Within r²SCAN+rVV10 and r²SCAN, orthorhombic GaYBa$_{2}$Te$_{5}$ in Cmc2$_{1}$, #36 is found to have a wavenumber ν̃ of the most intense IR line of 136 cm^-1, an integrated molar absorption coefficient of the strongest IR band of 416 km/mol, an IR intensity summed over all modes of 1643 km/mol and a maximum polar LO phonon wavenumber of 233 cm^-1.
Within PBEsol+U, CsAgF3 in I4/mcm is found to have a wavenumber ν̃ of the most intense IR line of 426 cm^-1, an integrated molar absorption coefficient of the strongest IR band of 358 km/mol, an IR intensity summed over all modes of 1037 km/mol and a maximum polar LO phonon wavenumber of 459 cm^-1.
monoclinic CoMgP$_{4}$O$_{12}$ in C2/c, #15 was studied in r²SCAN+U and HSE06, where its wavenumber ν̃ of the most intense IR line equals 1000 cm^-1, its integrated molar absorption coefficient of the strongest IR band equals 2354 km/mol, its IR intensity summed over all modes equals 12664 km/mol and its maximum polar LO phonon wavenumber equals 1376 cm^-1.
Within r²SCAN+rVV10 and r²SCAN, monoclinic Ag$_{2}$SiTe$_{3}$ in Cc, #9 is found to have a wavenumber ν̃ of the most intense IR line of 263 cm^-1, an integrated molar absorption coefficient of the strongest IR band of 276 km/mol, an IR intensity summed over all modes of 937 km/mol and a maximum polar LO phonon wavenumber of 382 cm^-1.